Within r²SCAN, BaFPt (No. 166) is found to have an average lattice thermal conductivity at room temperature of 6.324 W/(m·K), a basal-plane (⊥ c) lattice thermal conductivity at room temperature of 8.115 W/(m·K), a lattice contribution to the c-axis thermal conductivity at room temperature of 2.741 W/(m·K) and a direction-averaged lattice contribution to the thermal conductivity at room temperature with every element isotopically pure of 6.352 W/(m·K).